Calculated properties

r²SCAN+rVV10 gives the band of the bend of OH bonded to Si (2 modes per cell) at the reacting site after the step Hf-O-H* + GaMe3 → Hf-O-GaMe2* + CH4 (earlier: HfCl4 binds at O-H and loses Cl as HCl, then H2O replaces the grafted group's Cl with OH, releasing HCl (three times)) on Q³ α-cristobalite SiO2(101) surface (4.9 SiOH nm⁻²) (1.6 nm² per periodic cell) (remark: the product may have lower forms) a share of the named motion in the band of 56 %.